Simulation summary

- amorphous indium gallium oxide with an atomic In:Ga ratio of 1:5, O atom (bonded to 4 Ga; 3.96 Å from the defect) at interstitial H (charge +1; as a hydroxyl; nearest metals Ga at 2.3 Å, Ga at 2.5 Å, Ga at 2.6 Å, Ga at 2.7 Å and Ga at 2.9 Å): r2SCAN meta-GGA (remark: such values missed their lab check; a learned potential made the glass) quadrupole coupling C_Q of ¹⁷O -2.32 MHz, field-gradient asymmetry η 0.83
- amorphous In-Ga-Zn-O (In:Ga:Zn = 1:4:1), O atom (bonded to 2 Ga and 2 Zn at 1.86 to 2.14 Å), defect-free, quenched sample 6: r2SCAN with semicore states (remark: such values missed their lab check; a learned potential made the glass) quadrupole coupling C_Q of ¹⁷O 3.31 MHz
- amorphous In-Zn oxide (In:Zn = 1:2), O atom (bonded to 2 In and 2 Zn at 1.95 to 2.29 Å), defect-free, quenched sample 6: LAK on r2SCAN geometries (remark: such values missed their lab check; a learned potential made the glass) quadrupole coupling C_Q of ¹⁷O -1.67 MHz
- amorphous In-Ga-Zn-O (In:Ga:Zn = 5:1:6), O atom (bonded to 3 In and 1 Zn; 2.71 Å from the defect) at interstitial H (charge -1; as H on metal; nearest metals Zn at 1.6 Å, In at 2.0 Å, In at 3.3 Å, In at 3.3 Å and Zn at 3.4 Å): HSE06 on r2SCAN geometries (remark: such values missed their lab check; a learned potential made the glass; usually not the lowest form at this charge) quadrupole coupling C_Q of ¹⁷O 2.26 MHz